LAK on r2SCAN geometries predicts that an O atom (bonded to 2 In and 2 Zn at 1.95 to 2.18 Å) in amorphous In-Zn-O with In:Zn = 2:1 (quenched structure 7, no defects) (remark: such values missed their lab check; a learned potential made the glass) has a quadrupole coupling C_Q of ¹⁷O of 2.92 MHz. LAK on r2SCAN geometries gives an O atom (bonded to 3 In and 1 Zn; 3.31 Å from the defect) at interstitial H (charge -1; as H on metal; nearest metals Ga at 1.8 Å, In at 1.9 Å, Zn at 3.0 Å, In at 3.4 Å and In at 3.4 Å) in amorphous In-Ga-Zn-O (In:Ga:Zn = 3:1:1) (remark: such values missed their lab check; a learned potential made the glass; usually not the lowest form at this charge) a quadrupole coupling C_Q of ¹⁷O of -1.90 MHz. DFT (r2SCAN) gives an O atom (bonded to 1 In, 1 Ga and 1 Zn; 3.19 Å from the defect) at an O vacancy holding two H (charge +2; as one H on metal and a hydroxyl; the missing O was bonded to 1 In, 1 Ga and 2 Zn; nearest metals Zn at 1.9 Å, Zn at 2.0 Å, Ga at 2.2 Å, In at 2.4 Å and Ga at 3.5 Å) in amorphous In-Ga-Zn-O (In:Ga:Zn = 1:4:1) (remark: such values missed their lab check; a learned potential made the glass; the structure isn't a minimum in HSE06) a quadrupole coupling C_Q of ¹⁷O of 5.86 MHz and a field-gradient asymmetry η of 0.42. DFT (r2SCAN) predicts that an O atom (bonded to 1 Ga and 3 Zn; 3.46 Å from the defect) at an O vacancy holding one H (charge -1; as H on metal; the missing O was bonded to 1 Ga and 3 Zn; nearest metals Zn at 1.7 Å, Ga at 1.7 Å, Zn at 1.8 Å, Zn at 2.1 Å and Zn at 3.7 Å) in amorphous Ga-Zn-O with Ga:Zn = 1:1 (remark: such values missed their lab check; a learned potential made the glass; it may ionize in a larger cell; metals trap two of the electrons) has a quadrupole coupling C_Q of ¹⁷O of -1.81 MHz and a field-gradient asymmetry η of 0.72. DFT (r2SCAN) predicts that an O atom (bonded to 3 In; 2.94 Å from the defect) at an O vacancy with one H 3.2 Å away (charge -1; as H on metal; the missing O was bonded to 3 In and 1 Ga; the metals nearest to the vacant site are Zn at 1.4 Å, In at 1.8 Å, In at 2.3 Å, Ga at 3.0 Å and Ga at 3.5 Å) in amorphous InGaZnO4 of low density (5.53 g/cm³) (remark: such values missed their lab check; a learned potential made the glass; metals trap two of the electrons, and in HSE06 such forms are almost never as stable as charge +1; includes a lasting rearrangement of the glass) has a quadrupole coupling C_Q of ¹⁷O of 5.13 MHz and a field-gradient asymmetry η of 0.63. DFT (r2SCAN) gives an O atom (bonded to 3 In and 1 Zn; 3.58 Å from the defect) at interstitial H (charge -1; as a hydroxyl; nearest metals Zn at 2.4 Å, In at 2.4 Å, Zn at 2.4 Å, In at 2.5 Å and Zn at 2.9 Å) in amorphous In-Ga-Zn-O (In:Ga:Zn = 5:1:6) (remark: such values missed their lab check; a learned potential made the glass; the structure isn't a minimum in HSE06; it may ionize in a larger cell; metals trap two of the electrons, and in HSE06 such forms are almost never as stable as charge +1) a quadrupole coupling C_Q of ¹⁷O of 1.85 MHz and a field-gradient asymmetry η of 0.55. LAK on r2SCAN geometries gives an O atom (bonded to 2 Ga and 1 Zn; 3.05 Å from the defect) at an O vacancy (charge +2; the missing O was bonded to 2 Ga and 1 Zn; nearest metals Ga at 2.0 Å, Ga at 2.1 Å, Zn at 2.5 Å, Ga at 3.6 Å and Zn at 3.7 Å) in amorphous Ga-Zn-O with Ga:Zn = 5:1 (remark: such values missed their lab check; a learned potential made the glass) a quadrupole coupling C_Q of ¹⁷O of 5.19 MHz. LAK on r2SCAN geometries gives an O atom (bonded to 1 In and 2 Ga; 3.96 Å from the defect) at an O vacancy (charge +2; the missing O was bonded to 3 In; nearest metals In at 2.7 Å, In at 2.7 Å, Ga at 2.8 Å, In at 2.9 Å and In at 3.2 Å) in amorphous In-Ga-O with In:Ga = 1:1 (remark: such values missed their lab check; a learned potential made the glass) a quadrupole coupling C_Q of ¹⁷O of 5.52 MHz. HSE06 on r2SCAN geometries predicts that an O atom (bonded to 2 Ga and 1 Zn; 3.01 Å from the defect) at an O vacancy holding one H (charge +1; as H on metal; the missing O was bonded to 1 In, 1 Ga and 2 Zn; nearest metals In at 2.0 Å, Zn at 2.1 Å, Zn at 2.3 Å, Ga at 2.5 Å and In at 3.6 Å) in amorphous In-Ga-Zn-O (In:Ga:Zn = 3:2:1) (remark: such values missed their lab check; a learned potential made the glass; includes a lasting rearrangement of the glass) has a quadrupole coupling C_Q of ¹⁷O of 6.21 MHz. DFT (r2SCAN) gives an O atom (bonded to 3 Zn; to 1 In and 3 Zn without the defect; 2.66 Å from the defect) at an O vacancy holding two H (charge 0; as two H on metals; the missing O was bonded to 3 In and 1 Zn; nearest metals In at 2.0 Å, Zn at 2.3 Å, In at 2.5 Å, In at 2.5 Å and Zn at 2.6 Å) in amorphous In-Ga-Zn oxide (In:Ga:Zn = 2:1:3) (remark: such values missed their lab check; a learned potential made the glass) a quadrupole coupling C_Q of ¹⁷O of 3.92 MHz and a field-gradient asymmetry η of 0.64. LAK on r2SCAN geometries predicts that an O atom (bonded to 1 In, 1 Ga and 1 Zn; 3.77 Å from the defect) at an O vacancy with one H 2.5 Å away (charge -1; as H on metal; the missing O was bonded to 2 In, 1 Ga and 1 Zn; the metals nearest to the vacant site are In at 1.8 Å, In at 1.9 Å, Ga at 2.3 Å, Zn at 2.5 Å and Zn at 3.7 Å) in amorphous In-Ga-Zn-O (In:Ga:Zn = 1:3:2) (remark: such values missed their lab check; a learned potential made the glass; metals trap two of the electrons, and in HSE06 such forms are almost never as stable as charge +1) has a quadrupole coupling C_Q of ¹⁷O of 4.90 MHz. r2SCAN with semicore states predicts that an O atom (bonded to 4 Zn at 1.95 to 2.01 Å) in amorphous Ga-Zn-O with Ga:Zn = 1:5 (quenched structure 6, no defects) (remark: such values missed their lab check; a learned potential made the glass) has a quadrupole coupling C_Q of ¹⁷O of 2.13 MHz.